At the r²SCAN level, Li$_{4}$TmCuO$_{4}$ (No. 12) shows an enthalpy of formation of -2.19 eV/atom.

According to r²SCAN, tetragonal K1 N4 Re1 Zn2 (I-42m) has an enthalpy of formation of -0.20 eV/atom.

At the r2SCAN+rVV10 level, Ra2Bi (I4/mmm) shows an enthalpy of formation of -0.86 eV/atom.

According to r2SCAN+rVV10, NaSi$_{2}$P$_{5}$ (No. 12) has an enthalpy of formation of -0.26 eV/atom.

At the r²SCAN level, CaSn(BO$_{3}$)$_{2}$ (No. 148) shows an enthalpy of formation of -2.63 eV/atom.

At the rev-vdW-DF2 level, PbICl (Cmcm) shows an enthalpy of formation of -0.91 eV/atom.

According to r²SCAN, AuGaSiSe4 (I-4) has an enthalpy of formation of -0.44 eV/atom.

According to r²SCAN, Sc4Ge3 (I-43d) has an enthalpy of formation of -0.93 eV/atom.

At the r²SCAN level, Cs$_{2}$TeO$_{4}$ (No. 12) shows an enthalpy of formation of -1.52 eV/atom.

At the r²SCAN level, ordered Cs$_{1.5}$Na$_{0.5}$Te (No. 63) shows an enthalpy of formation of -1.19 eV/atom.

At the GGA-PBEsol level, IrBeSi (No. 216) shows an enthalpy of formation of -0.39 eV/atom.

At the r2SCAN+rVV10 level, BaHgS2 (R-3m) shows an enthalpy of formation of -1.27 eV/atom.

At the r²SCAN level, TiGeO$_{4}$ (No. 13) shows an enthalpy of formation of -2.54 eV/atom.

At the DFT-LDA level, Pd$_{2}$Te$_{4}$Se$_{3}$ (No. 157) shows an enthalpy of formation of -0.23 eV/atom.

According to r2SCAN+rVV10, BiSbSe2S (P3m1) has an enthalpy of formation of -0.32 eV/atom.

Experiment gives TiAl3 (I4/mmm) a formation enthalpy of -146.44 kJ/mol (298 K). At the r²SCAN level, cubic TiAl$_{3}$ shows an enthalpy of formation of -0.41 eV/atom.